DFT results

Si surface vacancy on MnP-structured IrSi(010) with mixed Ir–Si termination, ideal cut by DFT (r2SCAN) (remark: not checked against measurements; the perfect crystal would probably distort at 0 K; a lower path may exist; this ideal face wouldn't be stable in equilibrium; the crystal distorts easily, so it may depend on the cell) → Vineyard attempt frequency along [100] 30 THz, absolute value of the imaginary vibrational frequency at the transition state, along [100] 3.9 THz
Al monovacancy on C2/m CuAl(110) with Al termination, ideal cut, lowest-energy termination, cell with β = 125° by DFT (r2SCAN) (remark: not checked against measurements; a lower form of the defect may exist; this ideal face wouldn't be stable in equilibrium; the path runs obliquely to this direction) → Vineyard attempt frequency along [1-10] 46 THz, absolute value of the imaginary vibrational frequency at the transition state, along [1-10] 2.1 THz